Simulation summary

We ran rev-vdW-DF2//r2SCAN+rVV10 on the reaction O-AlCl2* + NH3 → O-AlCl(NH2)* + HCl (co-reactant's ligand exchange; following O-H* + AlCl3 → O-AlCl2* + HCl; the grafted Al is bonded to one O and one OH of the surface) on α-cristobalite SiO2(101) with 4.9 Q3 silanols (single Si-OH) per nm² (surface supercell of 1.63 nm²) (remark: not checked against measurements) and found that its adsorption energy before reaction (negative if bound) is -0.86 eV and its reaction energy (from the separated reactants to the separated products) is 0.67 eV.

When the etch step (*Si)2SiBr2 + Br(g) → (*Si)SiBr3 + *Si• (Br• breaking the Si-Si back bond; once the site has reacted with 1 HBr) on mono-H-terminated Si(111), one H per top-layer Si (cell area 1.15 nm²) is calculated with RPBE//r2SCAN+rVV10 (remark: not checked against measurements; without the halogen atom's spin-orbit coupling), the adsorption energy before reaction (negative if bound) is -0.22 eV.

When the etch step (*N)2SiF2 + H(g) → (*N)SiHF2 + *N• (H• breaking the Si-N back bond, from the Si side; once the site has reacted with 1 HF; the site also has a dative bond to *NH2) on β-Si3N4(0001) with a NH2 coverage of 6.0 nm⁻² and a NH coverage of 6.0 nm⁻² (cell area 1.50 nm²) is calculated with HSE06-D3(BJ)//r2SCAN+rVV10 (remark: not checked against measurements), the adsorption energy before reaction (negative if bound) is -0.01 eV and the reaction energy (from the separated reactants to the product) is 0.51 eV.

We ran HSE06-D3(BJ)//r2SCAN+rVV10 on the reaction O-H* + SiMe3(NMe2) → O-SiMe3* + HNMe2 (first ligand exchange) on hydroxylated wurtzite ZnO(0001) with 5.6 bridging OH/nm² (surface supercell of 1.08 nm²) (remark: not checked against measurements; a more strongly bound state lies off this path; the polar slab has an unscreened field) and found that its adsorption energy before reaction (negative if bound) is -0.83 eV.

When the reaction O-H* + HfCl4 → O-HfCl3* + HCl (first ligand exchange) on GaN(0001), with OH on three in four of the top Ga atoms and H2O on the rest (surface supercell of 1.05 nm²) is calculated with rev-vdW-DF2//r2SCAN+rVV10 (remark: not checked against measurements; other bonds change too; the polar slab has an unscreened field), the adsorption energy before reaction (negative if bound) is -1.80 eV, the reaction energy (from the separated reactants to the separated products) is -1.15 eV, the reaction energy (from the separated reactants to the adsorbed products, before desorption) is -1.42 eV and the desorption energy of the gaseous product is 0.27 eV.

We ran RPBE//r2SCAN+rVV10 on the reaction SiHCl3(g) → SiHCl2* + Cl* (dissociative adsorption; the two halves go to the two atoms of one dimer) at whichever two nearby dimer atoms give the lowest path (bare Ge and bare Ge) on clean Si(001)-2×1 with its outermost two layers replaced by Ge (surface supercell of 2.36 nm²) (remark: not checked against measurements) and found that its adsorption energy before reaction (negative if bound) is 0.18 eV and its reaction energy (from the separated reactants to the product) is -0.59 eV.

We ran RPBE//r2SCAN+rVV10 on the reaction Ga(CH3)3(g) → Ga(CH3)2* + CH3* (dissociative adsorption; Ga(CH3)2 goes to the N atom and CH3 to the Al atom) at two bonded surface atoms (bare Al and bare N) on clean AlN(11-20) (1.07 nm² cell) (remark: not checked against measurements) and found that its adsorption energy before reaction (negative if bound) is -0.78 eV and its reaction energy (from the separated reactants to the product, at the best site found) is -0.44 eV.

When the reaction O-H* + BCl3 → O-BCl2* + HCl (first ligand exchange) on InGaZnO4 (amorphous, OH coverage 6.9 nm⁻²) (simulation cell of area 1.16 nm²) is calculated with rev-vdW-DF2//r2SCAN+rVV10 (remark: not checked against measurements; includes a rearrangement of the surface; one patch of a glass that a learned potential made; other bonds change too), the adsorption energy before reaction (negative if bound) is -2.09 eV.

We ran RPBE//r2SCAN+rVV10 on the reaction B(CH3)3(g) → B(CH3)2* + CH3* (dissociative adsorption) at two neighbouring top atoms (bare Si and bare Si) on otherwise H-covered 4H-SiC(0001) (surface supercell of 0.98 nm²) (remark: not checked against measurements; its electronic state is in doubt) and found that its adsorption energy before reaction (negative if bound) is 0.30 eV and its reaction energy (from the separated reactants to the product) is -1.40 eV.

When the ligand transfer O* + NbCl5 → O-NbCl4* + Cl*, which hands Cl to a top Hf atom (originally bonded to 6 O) on bare monoclinic HfO2(-111) (1.31 nm² cell) is calculated with r2SCAN+rVV10 (remark: not checked against measurements), the adsorption energy before reaction (negative if bound) is -3.42 eV, the reaction energy (from the separated reactants to the product) is -3.68 eV and the reaction energy (from the separated reactants to the product, at the best site found) is -3.88 eV.

We ran HSE06-D3(BJ)//r2SCAN+rVV10 with a ωB97M-V cluster correction on the reaction Ge-H* + MoO2Cl2 → Ge-MoO2Cl* + HCl (ligand exchange on a hydrogen-ended surface) on germanium (100)-(2×1) surface, dimer dangling bonds each saturated by one H (surface supercell of 1.28 nm²) (remark: not checked against measurements) and found that its adsorption energy before reaction (negative if bound) is -0.64 eV, its reaction energy (from the separated reactants to the separated products) is 0.19 eV, its reaction energy (from the separated reactants to the adsorbed products, before desorption) is -0.07 eV and its desorption energy of the gaseous product is 0.26 eV.

We ran HSE06-D3(BJ)//r2SCAN+rVV10 on the reaction O-H* + MoO2Cl2 → O-MoO2Cl* + HCl (first ligand exchange) on anatase TiO2(001) surface hydroxylated with 4.7 singly coordinated (terminal) OH per nm² (surface supercell of 1.28 nm²) (remark: not checked against measurements; a more strongly bound state lies off this path) and found that its adsorption energy before reaction (negative if bound) is -1.08 eV.

We ran r2SCAN+rVV10 on the ligand transfer F* + CCl4 → Cl* + CFCl3, which hands Cl to a top Al atom (originally bonded to 6 F) on six-coordinate site of α-AlF3(01-12) (cell area 1.92 nm²) (remark: not checked against measurements) and found that its adsorption energy before reaction (negative if bound) is -0.69 eV, its reaction energy (from the separated reactants to the separated products) is 0.09 eV, its reaction energy (from the separated reactants to the adsorbed products, before desorption) is -0.68 eV and its desorption energy of the gaseous product is 0.78 eV.